Calculated properties

At the DFT-HSE06 level, CaLaCoGa (space group F-43m) (remark: not the ground state) shows an electronic density of states near the Fermi level (within about 0.2 eV) of 0.447 states/eV per atom, a DOS spin polarization near EF of 25.81 %, an isotropic shear modulus μ (Hill approximation) of 29.48 GPa, a VRH-averaged elastic modulus E of 73.19 GPa, an elastic stiffness constant C11 of 74.93 GPa and an elastic stiffness constant C12 of 33.29 GPa.
According to HSEsol, fcc Ir (space group Fm-3m) (-1.6% biaxial strain in the (111) plane) has an electronic density of states near the Fermi level (within about 0.2 eV) of 0.690 states/eV per atom and an average electron speed at the Fermi level of 9.817 10⁵ m/s.
According to DFT-r2SCAN, cubic NbTi (space group Fd-3m) has an electronic density of states near the Fermi level (within about 0.2 eV) of 1.894 states/eV per atom, an average electron speed at the Fermi level of 3.338 10⁵ m/s, a ħω_p (directional average) of 6.321 eV and an orientationally averaged ρλ figure of merit of 5.113 10⁻¹⁶ Ω m².
At the DFT-HSE06 level, Ta2HfSi2C5 (space group P3m1) shows an electronic density of states near the Fermi level (within about 0.2 eV) of 0.155 states/eV per atom.
According to r2SCAN+D3(BJ)-ATM+SOC, CaZnSi (space group I41md) has an electronic density of states near the Fermi level (within about 0.2 eV) of 0.389 states/eV per atom.
According to DFT (LDA), rhombohedral Ta₄Ti (space group R-3m) ((0001) biaxial strain, ε∥ = -3.6%, ε⊥ = 0) has an electronic density of states near the Fermi level (within about 0.2 eV) of 1.476 states/eV per atom, a strain energy of 65.33 meV/atom and an average in-plane stress (tensile positive) of -18.09 GPa.
According to WC, hexagonal ruthenium monoboride (space group P-6m2) has an electronic density of states near the Fermi level (within about 0.2 eV) of 0.280 states/eV per atom and an average electron speed at the Fermi level of 6.546 10⁵ m/s.
According to DFT-PBEsol, tetragonal BaIrP₂Rh (space group I-4m2) has an electronic density of states near the Fermi level (within about 0.2 eV) of 0.521 states/eV per atom, an isotropic shear modulus μ (Hill approximation) of 56.39 GPa, a VRH-averaged elastic modulus E of 143.5 GPa, an elastic stiffness constant C11 of 227.4 GPa, an elastic stiffness constant C12 of 102.9 GPa and an elastic stiffness constant C13 of 55.71 GPa.
At the TPSS level, AlB2-type HfB2 (space group P6/mmm) (-1.5% uniaxial strain along [11-20]) shows an electronic density of states near the Fermi level (within about 0.2 eV) of 0.092 states/eV per atom, a strain energy of 4.163 meV/atom and a longitudinal stress in uniaxial tension (+) or compression (−) of -9.101 GPa.
At the MS2 level, trigonal Fe₅In (space group P-3m1) shows an electronic density of states near the Fermi level (within about 0.2 eV) of 0.553 states/eV per atom, a DOS spin polarization near EF of -16.92 % and a largest atomic spin magnetic moment of 2.683 μ_B.
According to DFT-r2SCAN, tetragonal Pt₂ScTi (space group P4/mmm) has an electronic density of states near the Fermi level (within about 0.2 eV) of 0.843 states/eV per atom, an average electron speed at the Fermi level of 3.994 10⁵ m/s, a ħω_p (directional average) of 5.068 eV, a basal-plane Drude plasma energy ħω_p of 5.973 eV, a c-axis unscreened plasma energy of 2.390 eV and an orientationally averaged ρλ figure of merit of 9.871 10⁻¹⁶ Ω m².
According to HSE12s+SOC, hexagonal Nb₄SSe₃ (space group P-6m2) (pressure: 10 GPa) (remark: doubtful: the average over energy may be far from the value at the Fermi level itself, and can even change the other way) has an electronic density of states near the Fermi level (within about 0.2 eV) of 0.407 states/eV per atom.